Simulation summary

| Compound | Theory | Remark | Result |
|---|---|---|---|
| TiO$_2$(101) (P4$_2$/mnm)/LaGaO$_3$(110) junction | r2SCAN+rVV10 with HSE06 band edges | - | VBO (TiO$_2$ relative to LaGaO$_3$) 0.730 eV; CBO (TiO$_2$ relative to LaGaO$_3$) -1.40 eV |
| Pt(110)/Si$_3$Ge(112) [diamond structure (110)] stack | r2SCAN+rVV10 | this method failed a lab check: work of separation | work of interfacial separation 4.82 J m⁻² |
| RbF(100)/ZnAl$_2$Se$_4$(100) stack | r2SCAN+rVV10 | - | work of interfacial separation 0.138 J m⁻²; shortest distance across the interface 3.57 Å; potential step due to the interface dipole -0.135 eV |
| cubic ZnS(100)/Cu$_3$TaS$_4$(100) stack, lattice match 2 | r2SCAN+rVV10 | - | shortest distance across the interface 2.26 Å |
| Mo$_2$B(001)/BaO(100) stack | r2SCAN+rVV10 | this method failed a lab check: work of separation | work of interfacial separation 1.35 J m⁻² |
| junction between Ag0.5K0.5NbO3 and KNbO3 grown on Ag0.5K0.5NbO3(001) | a dielectric-dependent hybrid with spin–orbit coupling | this method failed a lab check: barrier for electrons | CBO (KNbO3 relative to Ag0.5K0.5NbO3) -0.0752 eV |
| cubic CdSe(110)/MgB$_7$(001) stack, lattice match 2 | r2SCAN+rVV10 | - | work of interfacial separation 1.56 J m⁻²; shortest distance across the interface 2.06 Å; potential step due to the interface dipole 0.884 eV |
| Pnma Ca2GeO4(101) on Pnma SrZnO2(101) | r2SCAN+rVV10 | - | work of interfacial separation 1.61 J m⁻²; shortest distance across the interface 2.02 Å; potential step due to the interface dipole -1.05 eV |